Calculated properties

[r²SCAN] a-InGaZnO₄ (cooling rate 3 K/ps), O atom (bonded to 2 In and 2 Ga; 3.13 Å from the defect) at interstitial H (charge -1; as H on metal; nearest metals Ga at 1.8 Å, In at 1.9 Å, Ga at 2.6 Å, In at 2.8 Å and Zn at 3.5 Å) (remark: not checked against measurements; a learned potential made the glass; usually not the lowest form at this charge; includes a lasting rearrangement of the glass; without the cell's charged background, about 0.2 eV higher per unit of positive charge; with the core hole its sign may differ): initial-state O 1s core-level binding energy shift relative to the O average in the defect-free film = 0.78 eV, initial-state O 1s core-level shift (CLS) from the same atom's binding energy in the pristine structure = 0.05 eV
[r²SCAN] Zn2SnO4 (P4122) with W on 12.5% of the Zn sites (3.1×10²¹ cm⁻³), periodic array of neutral dopants, site beside 6 O, at the undoped r2SCAN lattice, site symmetry 2, no spin-orbit coupling (remark: not checked against measurements; the valence band edge is ill-defined): energy of the lowest majority-spin VBM-derived level relative to the undoped VBM = -0.190 eV, spectral weight, lowest split VBM level (majority spin) = 24 %, shift of the second-lowest majority-spin VBM-derived level upon doping = -0.148 eV, host VBM character of the second-lowest VBM-derived majority-spin level = 24 %, energy shift on doping of the third-lowest valence-band-edge state, majority spin = 0.023 eV, spectral weight of the third-lowest component of the split valence band edge, spin majority = 25 %
[ωB97M-V//r2SCAN+rVV10] GaN(0001) with 75% of the surface Ga atoms terminated by NH₂ and 25% by NH₃, etch step *Ga + *NH2 + HF(g) + H2O(g) → *Ga-F + H2O(g) + NH3(g) (HF turning NH2 into NH3, with H2O as the proton's relay), in-plane supercell area: 1.05 nm2 (remark: not checked against measurements; the polar slab has an unscreened field): forward barrier measured from an intermediate = 1.40 eV, ETS − E_separated reactants = 0.18 eV, Ea,reverse relative to an intermediate = 0.83 eV
[r2SCAN molecular dynamics] initially bare Cu(110), then modified (added Br: 1.4 per nm²), recoil ejection of Br from the surface, kick along the outward normal to the Br atom, which has 2 Br-Cu bonds to the surface and is outermost, 0.72 nm² cell at 0 K, one trajectory after a recoil of 3.864 eV: atomic-sphere magnetic moment of the Br at t = 17.26 fs = 0.00 μ_B, atomic-sphere magnetic moment of the Br at t = 37.84 fs = 0.00 μ_B, atomic-sphere magnetic moment of the Br at t = 62.62 fs = 0.00 μ_B, atomic-sphere magnetic moment of the Br at t = 87.49 fs = 0.00 μ_B, atomic-sphere magnetic moment of the Br at t = 122.26 fs = 0.36 μ_B
[harmonic transition-state theory on optB88-vdW//rev-vdW-DF2] reaction H2* → 2 H* on Ni-terminated δ-Ni2Si(100) (axes b < a < c) precovered with 13.4 Si per nm², periodic surface cell of 1.05 square nanometres (remark: the same calculation in rev-vdW-DF2 missed its lab check on clean surfaces' barriers; the surface itself rearranges): log10 of the reverse rate constant in s⁻¹ at 300 °C, per site at unit coverages = -3.6
[HSE06-D3(BJ) on r2SCAN+rVV10 geometries] bilayer of GaSe-type GaInS2 (S-Ga-In-S from the bottom) on PtSe2 in AbC CbbC stacking, site order bottom to top, uppercase = anion, coherently strained layers (remark: not checked against measurements; sensitive to the layer spacing, which this method didn't relax): energy relative to AbC AccA stacking = 137.06 meV per unit cell
[PBEsol ΔSCF on r2SCAN+rVV10 geometries] hydroxylated SnO₂(110) surface of rutile carrying 4.7 terminal plus 4.7 bridging OH per nm², Ga atom (in C2H5Ga; bonded to C, and to 4 O of the surface) of the adsorbed product of the step O-H* + O-GaEt2* → (O)2GaEt* + C2H6 (earlier: GaEt3 binds at O-H and loses Et as C2H6), θ = 0.78 nm⁻² (remark: its lab check passed, but had no case like this; its calibration, in a metal, may not carry over; the product may have lower forms): Ga 2p3/2 binding energy (referenced to the vacuum level of the adsorbate-free surface, calibrated to one measured line) = 1122.76 eV
[a mean-field microkinetic model on rev-vdW-DF2 (worse than guessing on published processes)] thermal ALD of Ir on Ir(100) from Ir(C2H4)2(acac), then O3, then H2, doses: 10 Pa for 2 s then 100 Pa for 10 s then 100 Pa for 10 s, with 5 s purges, acac: acetylacetonate (remark: this model missed its lab check; the precursor already loosens a ligand as it lands; the model has no sink for the precursor's carbon, so any that stays limits growth; the precursor may go on decomposing, so the real window may end far lower; the film may be impure): minimum ALD-window substrate temperature (50–400 °C scanned) = 100 °C
[harmonic transition-state theory on r2SCAN+rVV10//rev-vdW-DF2] reaction Cu(hfac)(cod)* → Cu(hfac)* + cod* on Al-terminated θ-CuAl2(001) precovered with 13.7 H per nm², 1.83 nm² cell, cod: 1,5-cyclooctadiene, hfac: hexafluoroacetylacetonate (remark: the same calculation in rev-vdW-DF2 missed its lab check on clean surfaces' barriers; the surface itself rearranges; the layer rearranges into a higher form than its reference, and a lower one may exist; an adsorbed state may be short-lived; it may split as it lands; the barrier may be too high, as the path starts above the reactants' lowest state; may include a further rebuilding of the surface; the path may rise further; only an estimate, as no saddle converged; may be too fast, as any rise to the separated fragments isn't counted; further bonds break past the saddle): log10 kf(200 °C) in s⁻¹ = -1.2, log10 kf(300 °C) in s⁻¹ = 1.2, log10 kf(400 °C) in s⁻¹ = 3.0
[ωB97X-D3(BJ)] transition state for gas-phase ligand exchange between GeH₂(CH₃)₂ and Al(CH₃)₃ to give GeH(CH₃)₃ and AlH(CH₃)₂, on the singlet surface: incipient Al–H bond distance = 1.66 angstrom, Mayer bond order of the developing aluminum–hydrogen bond = 0.50
[DD-RSH-CAM] Si₂CN₄ (Aea2), point defect Rh_C: closest rhodium–nitrogen distance, charge state -2 = 1.75 angstrom, Rh off-site displacement, q = -2 = 1.24 angstrom, closest rhodium–nitrogen distance, charge state -3 = 1.82 angstrom, Rh off-site displacement, q = -3 = 1.30 angstrom, closest rhodium–carbon distance, charge state -5 = 1.88 angstrom, Rh off-site displacement, q = -5 = 1.92 angstrom
[RPBE//rev-vdW-DF2] CH2 adsorbed on Al/Co-terminated CoAl(110) precovered with 7.7 CH3 per nm², 0.91 nm² cell (remark: the same calculation in rev-vdW-DF2 missed its lab check on clean surfaces): ΔE_form (ref. CH₄(g) and H₂(g)) = 2.27 eV, change in adsorption energy relative to the clean surface (positive = weaker binding) = 1.01 eV
[HSE06 ΔSCF on r2SCAN+rVV10 geometries] In₂O₃(111) (bixbyite, hydroxylated, bridging OH: 3.4 nm⁻²), C atom (in C4H10Ga; bonded to 2 H, C and Ga; C-C 1.53 Å, C-Ga 1.98 Å) of the adsorbed product of the step O-H* + GaEt3 → O-GaEt2* + C2H6, θ = 0.56 nm⁻² (remark: its lab check passed, but had no case like this; the product may have lower forms): C 1s binding energy (referenced to the vacuum level of the adsorbate-free surface, calibrated to one measured line) = 288.31 eV
[PBEsol on r2SCAN geometries] Na interstitial in a-Mo₂C, starting positions at the largest voids, after relaxation, mean over sites (remark: the same calculation in r2SCAN missed its lab check; a learned potential made the glass; a lower path may be missing; other atoms move most in some hops; single hops understate the barrier to diffusion): lowest single-hop migration barrier = 2.06 eV, solution energy at the easiest hop's saddle against bulk Na = 5.06 eV
[DD-PBE0 on HSE06 geometries] C (Fd3̄m), (N_C–V_C) defect complex, charge 0, spin 1/2, about Cs symmetry, nucleus: C with 3 C at 1.49 to 1.51 Å, with the most spin, mean of 2 alike (remark: may be spin-contaminated): ¹³C isotropic hyperfine parameter a_iso = 206 MHz, dipolar part of the ¹³C hyperfine interaction, (A∥ − A_iso)/2 = 64.5 MHz, ∫(ρ↑ − ρ↓) dV over the atom's Voronoi cell = 0.609 electrons
[DD-PBE0 on HSE06 geometries] zinc-blende GaP (F-43m), O on P's site next to a vacancy of Ga, charge 0, spin 1, about C3v symmetry, nucleus: P with 4 Ga at 2.36 to 2.39 Å, 3.93 Å from the atom with the most spin, mean of 6 alike (remark: the isotropic part lacks core polarization): ³¹P Fermi contact hyperfine constant = 12.1 MHz, dipolar ³¹P hyperfine coupling T (A∥ = A_iso + 2T) = 8.22 MHz
[PBE0-D3(BJ)/SMD//B3LYP-D4 with no outer waters] aqueous conversion of [Mn(C4H4O6)(H2O)4]⁺ (octahedral, quintet, ligand bound by 1 alcohol O and 1 carboxyl O, protonated at alcohol O and carboxyl O) to [Mn(C4H5O6)(OH)(H2O)4]⁺ (octahedral, quintet, ligand bound by 1 carboxyl O, protonated at alcohol O ×2 and carboxyl O), balanced by liquid water; ligand, in any protonation state: L-tartrate (remark: not checked against measurements): change in standard Gibbs free energy at 25 °C = 27.6 kJ mol⁻¹
[r²SCAN] amorphous gallium-zinc oxide (1:1 Ga:Zn), Ga atom (bonded to 5 O at 1.86 to 2.04 Å), pristine structure from quench run 7 (remark: such values missed their lab check; a learned potential made the glass): ⁷¹Ga NMR quadrupolar coupling parameter C_Q = -11.8 MHz, ηQ = 0.75
[a mean-field microkinetic model on optB88-vdW//rev-vdW-DF2 (worse than guessing on published processes)] thermal ALD recipe for Ru on Ru(101̄1) (pulse order: CpRu(CO)2C2H5, O₃, H₂), doses: 10 Pa for 2 s then 100 Pa for 10 s then 100 Pa for 10 s, with 5 s purges (remark: this model missed its lab check; the model has no sink for the precursor's carbon, so any that stays limits growth; saturation is unsure, as dense layers rebuild the surface; self-limited growth): net Ru growth per cycle at 200 °C = 1.2 atoms/nm², net Ru growth per cycle at 300 °C = 3.1 atoms/nm², net Ru growth per cycle at 400 °C = 3.4 atoms/nm²
[LC-ωPBE-D3(BJ)/SMD//B3LYP-D4] Si-N cleavage by aqueous HO₂⁻ (O-O bond preserved) in a Si(CH₃)₃-NHSiH₃ cluster representing SiCN, 3 extra explicit H2O, [etchant] = 1 M, direct route, no adduct (remark: this method missed its lab check; the change with temperature is unreliable; ωB97M-V's Si-N barriers are far below those from measured etch rates): log10 of the Eyring rate constant per bond (s⁻¹) at 80 °C and 1 M etchant = -1.7
[ωB97M-V/SMD//B3LYP-D4] the first transition state in the aqueous cleavage of the Si-O bond of Si(OH)3-OGe(OH)3 (a cluster model of SiGe's oxide) by water (helped by NH3), 3 further explicit waters, etchant at 1 mol/L, associative path; at this point: Si-O forms and H transfer: Si–O(leaving group) Wiberg bond index = 0.71, IAO charge on the central Si atom = 1.88 e, q_IAO(leaving O) = -0.98 e, forming-bond Si–O Wiberg index = 0.28
[rev-vdW-DF2//r2SCAN+rVV10] six-coordinated surface site of GaF₃(011̄2), reaction Ga* + 3 F* + 3 Hacac(g) → Ga vacancy + Ga(acac)3(g) + 3 HF(g) at a top Ga atom (originally bonded to 6 F), in-plane supercell area: 2.01 nm2 (remark: r2SCAN+rVV10 missed its lab check on which materials etch): overall reaction energy per atom removed = 2.72 eV
[r2SCAN+rVV10] uncovered (110) face of molybdenum, band of the W-C stretch of C bonded to O and W (mixed with the skeletal bend at C bonded to O and W; 2 modes per cell) at the reacting site after the step W(CO)6 → W(CO)5* + CO*, slab model with a cell area of 1.1 nm² (remark: the product may have lower forms): ⟨d⟩ of the stretching bonds = 2.038 angstrom, bond-parallel Cartesian force constant k∥ between the two bonded atoms = 8.0 eV/Å², weight of the assigned motion in the band = 49 %
[HSE06 ΔSCF on r2SCAN geometries] amorphous In-Ga-Zn oxide (In:Ga:Zn = 1:1:2), O atom (neighbours Ga at 1.80 Å (which has 4 O), Ga at 1.87 Å (4 O), In at 2.13 Å (6 O); 2.96 Å from the defect) at an O vacancy holding one H (charge +1; as H on metal; the missing O was bonded to 1 Ga and 3 Zn; nearest metals Zn at 1.8 Å, Zn at 1.8 Å, Zn at 2.2 Å, Ga at 2.7 Å and Zn at 3.3 Å) (remark: not checked against measurements; a learned potential made the glass; without the cell's charged background, about 0.2 eV higher per unit of positive charge): O 1s chemical shift in binding energy, referenced to the average of all O sites in the defect-free film = 0.93 eV